Simulation summary

formula & space group & theory & bulk modulus [GPa] \\
\hline
La3Rh2PdIn3 & P-62m & DFT-r2SCAN & 88 \\
FeP4O11 & P-1 & r²SCAN+U & 31 \\
Ta$_6$NbIr & Cmmm & DFT-r2SCAN & 219 \\
Pd$_4$Cu$_3$Al & I4/mmm & DFT-r2SCAN & 176 \\